rev-vdW-DF2 gives ZnCo2Ga in Fm-3m, No. 225 a calculated band gap Eg of 0.00 eV.